a-InGaZnO (In:Ga:Zn = 1:3:6), Ga atom (with a share of the trapped electrons; neighbours O at 1.86, 1.89 and 1.90 Å; nearest metal Ga at 2.51 Å; 1.67 Å from the defect) at an O vacancy (charge 0; the missing O was bonded to 1 In, 2 Ga and 1 Zn; nearest metals Ga at 1.7 Å, Ga at 1.7 Å, Zn at 1.8 Å, In at 2.7 Å and Ga at 3.2 Å); DFT-r2SCAN (remark: such values missed their lab check; a learned potential made the glass); nuclear quadrupole coupling constant C_Q of ⁷¹Ga -10.4 MHz; asymmetry parameter of the nuclear quadrupole interaction 0.62
H-passivated Si0.75Ge0.25(001) with a 2×1 reconstruction, reaction H* + H* → H2(g) (recombinative desorption) at the two atoms of one dimer (Si-H and Si-H), slab model with a 2.41 nm² lateral cell; r2SCAN+rVV10 (remark: one random arrangement of the alloy); ZPVE correction to the activation barrier -0.10 eV; ZPE(separated products) − ZPE(initial state) -0.16 eV
the gas-phase ion-pair formation e⁻ + AsF2 → AsF⁺ + F⁻ + e⁻; r2SCAN-D4//ωB97X-D3(BJ) (remark: not checked against measurements); 0 K thermochemical limit for the reaction 10.78 eV
wz-AlN with Ge and compensating vacancies on 18.8% and 6.25% of the cation lattice sites, respectively, unstressed single-domain crystal, disorder represented by a single Al36Ge9N48 quasirandom cell; DFT (LDA) (remark: not checked against measurements); piezoelectric stress constant e33 1.62 C/m²; piezoelectric stress constant e31 -0.68 C/m²; piezoelectric stress constant e15 -0.35 C/m²; e31,f -1.17 C/m²
bare Cu(111), O atom (bonded to H and S) of intact adsorbed MeSO3H, coverage 1.14 per nm²; RPBE ΔSCF on r2SCAN+rVV10 geometries (remark: its lab check passed, but had no case like this); O 1s binding energy (referenced to the Fermi level, calibrated to one measured line) 533.16 eV
gaseous FeH, name: iron monohydride; ωB97X-D3(BJ); zero-point energy 0.108 eV; ω_harm 1743 cm⁻¹
amorphous In-Ga-Zn oxide (In:Ga:Zn = 1:3:2), Ga atom (with a share of the trapped electrons; neighbours O at 1.85, 1.89 and 1.97 Å; nearest metal In at 2.64 Å; 1.71 Å from the defect) at an O vacancy (charge 0; the missing O was bonded to 3 In and 1 Ga; nearest metals Ga at 1.7 Å, In at 2.2 Å, In at 2.5 Å, In at 2.6 Å and Zn at 3.1 Å); DFT-r2SCAN (remark: such values missed their lab check; a learned potential made the glass; the sign means little, as η is near 1); nuclear quadrupole coupling constant C_Q of ⁷¹Ga -23.6 MHz; asymmetry parameter of the nuclear quadrupole interaction 1
O vacancy near the interface of SiO2 on polar 4H-SiC surfaces, 0.4 Å into the amorphous SiO2 from interface 2, the C face, (000-1), of 4H-SiC against SiO2, total charge 0, reaction: Si-C + H2 → Si-H + H-C; RPBE + transition-state theory with a kT/h prefactor (remark: one path at one site in one model; not checked against measurements); log10(k_forward [s⁻¹]), ZPE included, at 125 °C 4.6; log10(k_forward [s⁻¹]), ZPE included, at 400 °C 8.2; log10 k_−1 (k_−1 in s⁻¹, reverse step, ZPE-corrected) at 125 °C -19.4; log10 k_−1 (k_−1 in s⁻¹, reverse step, ZPE-corrected) at 400 °C -6.0
dissociation of Ta(CH3O)(NH)* into Ta(CH3O)N* and H* on N-terminated ε-TaN(10-11); harmonic transition-state theory on r2SCAN+rVV10//rev-vdW-DF2 (remark: the same calculation in rev-vdW-DF2 missed its lab check on barriers); log10 kf(200 °C) in s⁻¹ 5.8; log10 kf(300 °C) in s⁻¹ 7.1; log10 kf(400 °C) in s⁻¹ 8.0; log10 of the backward rate constant in site⁻¹ s⁻¹ at 300 °C and unit coverages -0.1
3C-silicon carbide (space group F-43m), Ti_{i} center; DD-RSH-CAM; shortest Ti–C separation, defect charge +4 1.90 angstrom; shortest Ti–C separation, defect charge +3 1.92 angstrom; shortest Ti–C separation, defect charge +2 1.91 angstrom; shortest Ti–C separation, defect charge +1 1.89 angstrom; shortest Ti–C separation, defect charge 0 1.89 angstrom
α-cristobalite SiO2(101) with 4.9 single silanols per nm², band of the Si-O stretch of OH bonded to Si (mixed with the bend of OH bonded to Si; motion of the slab's own bonds; 4 modes per cell) at the reacting site before the step O-H* + InMe3 → O-InMe2* + CH4, 1.6 nm² cell; DFT-PBEsol (remark: not checked against measurements; rough, from few k-points); absolute IR intensity A per cell (E ∥ surface, both directions summed) 610 km/mol
WSi2(110)/F/WSi2(110) contact (C11b leads, 7.1 F atoms/nm²), written bottom/top, parallel close-packed rows; DFT-r2SCAN (remark: this method missed its lab check; an idealized interface; the parted faces rebuild; a lower structure may exist); work of separation for the easiest cleavage plane 1.60 J/m²